With HSE06 (relaxed in HSE06), we obtain for oxygen vacancy (V_O) in amorphous tin zinc oxide with Sn:Zn = 1:2 (24 sampled sites that can trap electrons, Fermi level at the conduction band minimum) (remark: a learned potential made the glass; not checked against measurements) a proportion of sites with equilibrium charge state 0 of 58 % and a proportion of sites with equilibrium charge state +2 of 42 %.
With HISS, we obtain for an O vacancy in amorphous In-Sb oxide (In:Sb = 5:1) (10 sampled sites that can trap electrons, Fermi level at the conduction band minimum) (remark: a learned potential made the glass; not checked against measurements) a proportion of sites with equilibrium charge state 0 of 50 % and a proportion of sites with equilibrium charge state +2 of 50 %.